Calculated properties

## hexagonal Mn4AuAlC2 [No. 187]
DFT-r2SCAN results
states at the Fermi level per eV per atom of its element (Mn 3d): 0.26
states at the Fermi level per eV per atom of its element (Au 5d): 0.021
states at the Fermi level per eV per atom of its element (Al 3p): 0.045
states at the Fermi level per eV per atom of its element (C 2p): 0.039

## monoclinic NaCrGeSe3 [No. 11]
r²SCAN+rVV10 results
nearest neighbours (Ge–Se): 2.49 Å
nearest neighbours (Cr–Se): 2.55 Å
nearest neighbours (Na–Se): 2.89 Å

## Ag6Zn5In [Cmmm]
DFT-r2SCAN results
permittivity at 633 nm (ε1): -16
permittivity at 633 nm (ε2): 16

## BaEuFe2O5 [P4/mmm]
r²SCAN+U results
volume: 13.2 Å³ per atom

## tetragonal La2RhPt3Al4 [No. 115]
DFT-r2SCAN results
states at the Fermi level per eV per atom of its element (La 5d): 0.97
states at the Fermi level per eV per atom of its element (La 4f): 0.10
states at the Fermi level per eV per atom of its element (Rh 4d): 0.36
states at the Fermi level per eV per atom of its element (Pt 5d): 0.23
states at the Fermi level per eV per atom of its element (Al 3p): 0.59

## tetragonal YSc2Ag [No. 99]
DFT-r2SCAN results
magnetisation: 0.29 T
spin polarisation at Fermi level: 40 %

## orthorhombic Ca3Al2P4 [No. 58]
DFT-r2SCAN results
energy of formation: -1.19 eV per atom

## monoclinic Cs2Sn2Sb2Te [No. 12]
r²SCAN+rVV10 results
energy of formation: -0.48 eV per atom

## triclinic CH8N4O4S [No. 2]
r²SCAN+rVV10 results
elastic constant (C24): -6.8 GPa
elastic constant (C25): -1.4 GPa
elastic constant (C26): -4.4 GPa
elastic constant (C34): -1.7 GPa
elastic constant (C35): -8.1 GPa
elastic constant (C36): 2.0 GPa

## Tutton salt Rb2Cu(SO4)2·6H2O
r²SCAN+U results
magnetisation: 0.034 T

## tetragonal FeRh3Zn2 [No. 123]
DFT-r2SCAN results
mean Bader charge (Fe): 0.75 e
mean Bader charge (Rh): -0.54 e
mean Bader charge (Zn): 0.44 e

## YZn6Ga6 [Immm]
DFT-r2SCAN results
reflectance (450 nm): 77 %
reflectance (550 nm): 76 %
reflectance (633 nm): 77 %
reflectance (650 nm): 77 %

## tetragonal SrAu2Zn2 [No. 139]
DFT-r2SCAN results
quadrupole coupling size (Zn): 1.75 MHz
highest NQR line (Zn): 0.524 MHz

## triclinic C4H8AgBF4S2 [No. 2]
DFT-HSE06 results
calculated band gap: 4.05 eV

## Y3Rh4Sn4 [Immm], 119Sn Mössbauer spectrum
DFT-r2SCAN results
mean isomer shift against CaSnO3 or SnO2: 1.72 mm/s

## tetragonal Ca2FeAuN [No. 123]
DFT-r2SCAN results
electrons per atom (filled shells, Fe 3d): 6.6
band centre from the Fermi level (filled shells, Fe 3d): -2.71 eV
electrons per atom (filled shells, Au 5d): 9.8
band centre from the Fermi level (filled shells, Au 5d): -4.79 eV
electrons per atom (filled shells, N 2p): 4.6
band centre from the Fermi level (filled shells, N 2p): -4.05 eV

## cubic AlPuF6 [No. 225]
r²SCAN+U results
electrons per atom (filled shells, Al 3p): 0.5
band centre from the valence band top (filled shells, Al 3p): -6.87 eV
electrons per atom (filled shells, Pu 6d): 0.9
band centre from the valence band top (filled shells, Pu 6d): -5.86 eV
electrons per atom (filled shells, Pu 5f): 5.2
band centre from the valence band top (filled shells, Pu 5f): -0.42 eV

## BaCaGa2Al2 [P-3m1]
DFT-r2SCAN results
states at the Fermi level per eV per atom of its element (Ba 5d): 0.52
states at the Fermi level per eV per atom of its element (Ca 3d): 0.36
states at the Fermi level per eV per atom of its element (Ga 4s): 0.007
states at the Fermi level per eV per atom of its element (Ga 4p): 0.48
states at the Fermi level per eV per atom of its element (Al 3p): 0.43

## monoclinic GdCrBr6 [No. 5]
r²SCAN+U+rVV10 results
hole mass (at 5° from [101]): 1.1 m_e
hole mass (along b): 5.2 m_e
hole mass (at 3° from [10−1]): 10 m_e

## tetragonal ordered ScIn0.75Al0.25 [No. 123]
DFT-r2SCAN results
interband ε2 (3 eV): 15
interband ε2 (5 eV): 11

## monoclinic NiRuSe4 [No. 14]
DFT-r2SCAN results
nearest neighbours (Se–Se): 2.42 Å
nearest neighbours (Ru–Se): 2.48 Å
nearest neighbours (Ni–Se): 2.52 Å

## trigonal K3PbMn2F9 [No. 164]
r²SCAN+U results
distance to the next valence band of its spin: 0.11 eV

## rhombohedral CuNi3Se6 [No. 146]
DFT-r2SCAN results
mean Bader basin volume (Cu): 11.6 Å³
mean Bader basin volume (Ni): 10.8 Å³
mean Bader basin volume (Se): 22.1 Å³

## tetragonal Sr2AgAu3Sn4 [No. 115]
DFT-r2SCAN results
electrons per atom (filled shells, Sn 5p): 3.2
band centre from the Fermi level (filled shells, Sn 5p): -2.86 eV